(11-20)-oriented In2AsSb surface (P3m1), 4.4 Å film
functional: r2SCAN
average nearest-neighbor distance: 2.643 Å
height difference between the highest and lowest nuclei in the film: 3.091 Å
minimum interatomic distance: 2.591 Å

altaite (lead(II) telluride), (110)-oriented surface, 9.3 Å film
functional: PBE
average nearest-neighbor distance: 3.079 Å
height difference between the highest and lowest nuclei in the film: 7.271 Å
minimum interatomic distance: 3.070 Å

(010)-oriented Zr2SiGe surface (P2_1/m), 3.9 Å film
functional: r2SCAN
work function: 3.92 eV

(001)-oriented B1 zinc(II) oxide surface, 4.3 Å film
functional: HSE06@PBE
calculated min. direct gap: 3.540 eV
experimental value: bulk ZnO (wurtzite, P63mc): band gap = 3.2 eV

L12-ordered NiPt3, neutral Ni_{Pt} center, 32-atom cell, Pt-rich
functional: PET-OMat-S (machine-learned potential)
ΔEf: 0.31 eV

Ga2SeS (P3m1), sheet, 3 layers
functional: PBE+D3(BJ)
remark: doubtful
VBM depth below vacuum: 5.90 eV

(010)-oriented FeCoB2 surface (Pmc2_1), 11.7 Å film
functional: PBEsol
surface energy γ: 3.52 J/m²

(010)-oriented Mg2ZnO3 surface (C2/m), 4.5 Å film
functional: PBE
surface energy γ: 1.87 J/m²

LiPSe2 (Cc), neutral V_{P} center, under +2.4% of biaxial strain in the (100) plane (on the ordered crystal's own axes), 32-atom cell, from the pure elements
functional: PBE
ΔEf: 0.98 eV

Be3La2As3P (Amm2)
functional: PBE
average distance between As and its 2 nearest neighbours: 2.226 Å

MnAu2Al (Fm-3m), (110) surface, 6.8 Å film
functional: RPBE
magnetization M: 1.05 μB/atom

NaMnP (P4/nmm), neutral Li interstitial, 24-atom cell, from the pure elements
functional: PBEsol
ΔEf: 1.11 eV

Sc4AlInN6 (Cmmm)
functional: PBE
remark: doubtful: the cell and its end members may not have kept one structure
excess enthalpy over a mechanical mixture of I4/mmm Sc2InN3 and I4/mmm Sc2AlN3: 21.38 meV per atom

SnBi2Se2Te2 (R3m), freestanding sheet, 2 layers
functional: PBE
remark: doubtful
work function: 3.25 eV

(0001)-oriented hexagonal close-packed palladium surface, 9.3 Å film
functional: PBE
calculated bandgap energy: 0.00 eV
experimental value: bulk Pd (phase not stated): band gap = 0 eV (a metal, no gap)

SrSc2HfGe2 (I4mm), neutral Sc_{Sr} center, 30-atom cell, from the pure elements
functional: r2SCAN
remark: doubtful: it includes the strain energy of another functional's geometry
ΔEf: -0.49 eV

IrPtPd2Si4 (Pm), neutral V_{Ir} center, 32-atom cell
functional: r²SCAN+rVV10
electronic density of states near the Fermi level (within about 0.4 eV): 0.208 states/eV per atom

(11-20)-oriented Cs2TiCl3Br3 surface (R3m), 3.7 Å film
functional: HSE06
electron affinity χ: 4.00 eV

La2YNbO7 (Ama2)
functional: PBEsol
crystal density: 6.183 g/cc
average nearest-neighbor distance: 2.109 Å
unit cell dimension a: 7.668 Å
b-axis length: 7.431 Å
lattice parameter c: 10.78 Å
average distance between La and its 4 nearest neighbours: 2.400 Å

CaMgTe2 (P3m1)
functional: AM05
remark: doubtful: it includes the strain energy of another functional's geometry
ΔHf: -1.05 eV/atom

NaAgLi2H8N4 (C2)
functional: PBEsol
orientationally averaged effective hole mass (harmonic average): 1.775 m₀
highest phonon frequency at q = 0 for the cell used in the calculation: 3367 cm-1

Hf4TiSe10 (C2/m)
functional: PBE+D3(BJ)
unit cell dimension a: 31.79 Å
b-axis length: 3.674 Å
lattice parameter c: 6.027 Å
β (conventional cell): 90.03 degrees

SrSnO3 (strontium stannate) (R-3), In_{Sn} center, 1 in 6
functional: r2SCAN
unit cell dimension a: 5.644 Å
lattice parameter c: 16.22 Å
average distance from the dopant site to its 6 nearest neighbors: 2.172 Å
relative change in volume per atom: 0.753 %

LaAc3 (Pm-3m)
functional: PBEsol
V/N: 40.1 A^3/atom